Calculated properties

At the HSE06 on r2SCAN geometries level, a Ga atom (bonded to 4 O; 3.62 Å from the defect) at interstitial H (charge +1; as a hydroxyl; nearest metals Ga at 2.4 Å, Zn at 2.5 Å, Zn at 2.5 Å, Zn at 2.7 Å and Zn at 2.7 Å) in amorphous Ga-Zn mixed oxide with a molar Ga-to-Zn ratio of 1:2 (remark: such values missed their lab check; a learned potential made the glass; includes a lasting rearrangement of the glass) shows a quadrupole coupling C_Q of ⁷¹Ga of -22.1 MHz.

At the r2SCAN on r2SCAN+rVV10 geometries level, a surface O atom (bonded to H and 2 Zr, and to Hf of the adsorbate; 0.2 Å above the adsorbate-free surface's top heavy atom) beside the adsorbed product of the step O-Hf(NMe2)3* + H2O → O-Hf(NMe2)2(OH)* + HNMe2 (earlier: Hf(NMe2)4 binds at O-H and loses NMe2 as HNMe2) on hydroxylated monoclinic ZrO2(001), with 7.5 bridging OH per nm² (coverage 0.93 per nm²) (remark: the product may have lower forms) shows a Bader charge of O (ground state) of -1.35 e and a Bader charge of O (with the core hole, counting its charge) of -0.87 e.